First-principles data

- Rb2PtP2 in Cmcm, no. 63: r2SCAN+rVV10 conduction-band effective mass 0.97 m₀
- MnSnVF6 in P-31c, no. 163: r2SCAN+U conduction-band effective mass 0.71 m₀
- Na2CdSnSe2S2 in C2: r2SCAN+rVV10 conduction-band effective mass 0.36 m₀
- V2MoSiO6 in P1, no. 1: r2SCAN+U conduction-band effective mass 5.40 m₀
- C15H11AgCl3N5O3 in P-1, no. 2: r2SCAN+rVV10 conduction-band effective mass 4.70 m₀
- NaGaH4 in Cmcm: r2SCAN meta-GGA conduction-band effective mass 0.67 m₀
- Ba2CaSb2 in Ibam, no. 72: r2SCAN+rVV10 conduction-band effective mass 0.37 m₀
- Li4(OH)3Cl in P2_1/m, no. 11: r2SCAN meta-GGA conduction-band effective mass 0.62 m₀